Calculated properties

## Ag6O5Pb (space group I4mm)
MACE-MPA-0 (machine-learned potential) results
lowest Γ-point phonon frequency excluding acoustic modes (imaginary reported as negative): -43.62 cm⁻¹

## hexagonal Si2W (space group P6_422)
PBE results
lowest Γ-point phonon frequency excluding acoustic modes (imaginary reported as negative): 150.5 cm⁻¹